BaO4 (P2/m), using the SrO4 cell parameters
functional: DFT-LDA
remark: doubtful: a missing or small moment may come from starting with too little spin, or none
D(E) averaged from about 0.2 eV below to about 0.2 eV above EF: 1.190 states/eV per atom

Cr4BC (I422), +1.6% (001) biaxial strain
functional: HSE06 hybrid DFT
D(E) averaged from about 0.2 eV below to about 0.2 eV above EF: 0.487 states/eV per atom

W5Mn3 (I4/mmm), using the Fe5Mn3 cell parameters
functional: r2SCAN meta-GGA
D(E) averaged from about 0.2 eV below to about 0.2 eV above EF: 0.739 states/eV per atom
G_Hill: 198.9 GPa
E_VRH: 536.1 GPa
elastic stiffness coefficient c11: 853.0 GPa
elastic stiffness coefficient c12: 450.9 GPa
elastic stiffness coefficient c13: 472.0 GPa

V5Pd (P4/mmm), -0.8% (001) biaxial strain
functional: OFR2
D(E) averaged from about 0.2 eV below to about 0.2 eV above EF: 1.082 states/eV per atom

Pt5SnSb (P4/mmm), external pressure of 3 GPa
functional: OFR2
D(E) averaged from about 0.2 eV below to about 0.2 eV above EF: 0.416 states/eV per atom

Fe5Co2Pt (I-4m2)
functional: MN15-L
remark: doubtful: the cells may differ in a second way, such as a distortion that only some of them made, so their differences needn't come from the stated change
D(E) averaged from about 0.2 eV below to about 0.2 eV above EF: 0.624 states/eV per atom
spin polarization near the Fermi level: -61.54 %
maximum spin magnetic moment on a single atom: 3.064 Bohr magnetons

TiNiZn5 (P4/mmm), +2.4% (001) biaxial strain
functional: WC
D(E) averaged from about 0.2 eV below to about 0.2 eV above EF: 0.400 states/eV per atom

D1a WNi4, using the MnNi4 cell parameters
functional: r2SCAN meta-GGA
D(E) averaged from about 0.2 eV below to about 0.2 eV above EF: 0.886 states/eV per atom

Cd2Hg2SeTe3 (R-3m)
functional: r2SCAN meta-GGA
remark: doubtful
D(E) averaged from about 0.2 eV below to about 0.2 eV above EF: 0.516 states/eV per atom

HfPd2Te3Se3 (P3m1), using the PtPd2Te3Se3 cell parameters
functional: BEEF-vdW
D(E) averaged from about 0.2 eV below to about 0.2 eV above EF: 0.507 states/eV per atom

Ni6In2BiSb (P-6m2)
functional: r2SCAN meta-GGA
D(E) averaged from about 0.2 eV below to about 0.2 eV above EF: 0.577 states/eV per atom

ScHfSb (P4/nmm)
functional: r2SCAN meta-GGA
D(E) averaged from about 0.2 eV below to about 0.2 eV above EF: 0.773 states/eV per atom
G_Hill: 39.97 GPa
E_VRH: 105.0 GPa
elastic stiffness coefficient c11: 119.0 GPa
elastic stiffness coefficient c12: 76.25 GPa
elastic stiffness coefficient c13: 72.56 GPa

In2Se (P-3m1)
functional: r2SCAN meta-GGA
D(E) averaged from about 0.2 eV below to about 0.2 eV above EF: 0.292 states/eV per atom
average Fermi velocity: 9.167 10⁵ m/s

Pt2Ni3Sn4 (P3m1)
functional: r²SCAN+rVV10
D(E) averaged from about 0.2 eV below to about 0.2 eV above EF: 0.430 states/eV per atom

Bi3Se4 (R-3m)
functional: HSE06+D3(BJ)
remark: doubtful: the k-mesh, or the interpolation on it, may be too coarse
D(E) averaged from about 0.2 eV below to about 0.2 eV above EF: 0.303 states/eV per atom

ordered W0.625Mo0.375 (P4/mmm)
functional: HSEsol
remark: doubtful
D(E) averaged from about 0.2 eV below to about 0.2 eV above EF: 0.377 states/eV per atom